First-principles data

Within r²SCAN shifted to the HSE06 gap with spin–orbit coupling, Bi2O2(SO4) [C2/c] is found to have a n(589 nm) for E ⊥ bc of 2.23, a refractive index along the b axis at 589 nm of 2.34 and a refractive index for 589 nm light polarised parallel to the c-axis of 2.35.